Calculated properties

Cr3Na3GeO8 (P2/m, monoclinic); PW91 (remark: doubtful: it includes the strain energy of another functional's geometry); energy of formation -1.99 eV/atom
AgIn (P4/mmm), on the lattice of CuIn; PBE; mean distance to the nearest neighbour 2.868 Å; mean distance from the Ag site to its 12 nearest neighbours 2.953 Å
GdO2 (Fm-3m, cubic), under an applied pressure of 4 GPa; rSCAN; volume 13.1 Å³/atom
AsI3 (R-3, rhombohedral), under an applied pressure of 2 GPa; r2SCAN+D3(BJ) (remark: doubtful); hole mass (harmonic mean over directions) 0.774 m_e
spinel Cr2ZnS4, alternating spin-up and spin-down (001) planes; PBE; calculated band gap 0.91 eV
MoPdTe4 (P-3m1, trigonal); PBE; calculated band gap 0.00 eV
VMnNaF6 (P42nm, tetragonal), -0.5% (001) biaxial strain; HSEsol; largest spin moment on one atom 4.634 μB
AlGa3O6 (Cm), +2% uniaxial strain along [001], other dimensions held; PBE; mean distance to the nearest neighbour 1.889 Å; shortest distance from Ga to its first shell of neighbours 1.861 Å; longest distance from Ga to its first shell of neighbours 2.114 Å
InHf2C MAX phase, uniaxially strained by +2.4% along [1-100], zero transverse strain; LDA; density of states within about 0.2 eV of the Fermi level 0.253 states/eV per atom
Lu2CdSe4 (Fd-3m); PBEsol; mean electron mass 0.14 m_e
Dy3Mn6NiC2 (R-3m); PBE; energy of formation -0.10 eV/atom
hcp Ca (P63/mmc), started as Cmcm; PBEsol; density of states within about 0.2 eV of the Fermi level 1.182 states/eV per atom; Drude plasma energy (mean over directions) 3.195 eV; Drude plasma energy (in the basal plane) 2.844 eV; Drude plasma energy (along c) 3.801 eV; resistivity times mean free path, ρλ (mean over directions) 21.93 10⁻¹⁶ Ω m²; resistivity times mean free path, ρλ (in the basal plane) 27.16 10⁻¹⁶ Ω m²